DFT results

crystal  symmetry  system  method  remark  result  measured
Zr2Ga  I4/mcm  Ge substituting for Ga, 25% Ge  vdW-DF-C09  -  density of states N(E) averaged over approximately EF ± 0.4 eV 0.891 states/eV per atom  -
Co3NiSi8  I4/mmm  neutral Ni interstitial, 24-atom cell, from the pure elements  LDA  -  defect formation enthalpy ΔHf -0.01 eV  -
Li2InGa2As  #156  substitutional Si on the Ga site (next to 1 As, 3 In and 3 Li), 1/12 substitution  PBEsol  -  lattice constant a 4.398 Å; cell parameter along the c axis 6.819 Å; mean dopant–neighbour distance over the 7 closest atoms 2.679 Å; ΔV_atom/V_atom -0.413 %  -
ZrTa2C3  P21/m  (100) surface, 5.5 Å film  PBEsol  -  specific surface energy 3.52 J/m²  -
MgO  -  (001) film, approximately 10 Å thick, with Ge on the outermost Mg sites  WC  -  IP 5.01 eV  -
Mg2TiGeO6  #146  substitutional Ga on the Ti site, 1/4 substitution  PET-OMat-S (machine-learned potential)  -  substitution energy E_sub 4.95 eV  -
MgBi2O6  P42/mnm  -  r2SCAN  -  lattice constant a 4.843 Å; cell parameter along the c axis 9.760 Å; mass per unit volume 7.809 g/cc; average nearest-neighbor distance 2.087 Å; mean bond length at the Bi site for 6-fold coordination 2.106 Å  a = 4.826, c = 9.719 Å (trirutile, X-ray diffraction)
ZrTiN2  #166  substitutional Mo on the Ti site, 1/7 substitution  r2SCAN  -  lattice constant a 3.146 Å; cell parameter along the c axis 15.19 Å; mean dopant–neighbour distance over the 6 closest atoms 2.245 Å; ΔV_atom/V_atom 0.285 %  -
Mg2Si  Fm-3m  Cu substituting for Mg, 1 in 32  LDA  doubtful: it includes the strain energy of another functional's geometry  substitution energy E_sub 1.03 eV  -
CrMnB8 (100) surface  #12  10.8 Å slab  MACE-MPA-0 (machine-learned potential)  -  specific surface energy 3.55 J/m²  -
Bi2InSbTe6  -  neutral antisite Sb on the Te sublattice (next to 2 Bi and 1 Sb) in a sheet, 20-atom cell, μi = μi(pure element)  PBE  doubtful  defect formation enthalpy ΔHf 0.94 eV  -
wurtzite SiGe (11-20) surface  -  hydrogen-terminated film, 9.8 Å thick  PBEsol  -  conduction band minimum below the vacuum level 3.33 eV  -
WVS3Se  P3m1  neutral V vacancy, 24-atom cell  vdW-DF  -  density of states N(E) averaged over approximately EF ± 0.4 eV 0.345 states/eV per atom  -
WGe2  I4/mmm  (100) surface, 6.7 Å film  optB86b-vdW  doubtful: it includes the strain energy of another functional's geometry  specific surface energy 2.23 J/m²  -
β-BiI  #12  neutral antisite I on the Bi sublattice (3-fold site), supercell of 24 atoms, under bismuth-rich conditions  MACE-MPA-0+D3(BJ) (machine-learned potential)  -  defect formation enthalpy ΔHf 0.88 eV  -
Sr2VO4  -  (001) film, approximately 13 Å thick, with Pb on the outermost Sr sites  r2SCAN  -  work function 3.00 eV  -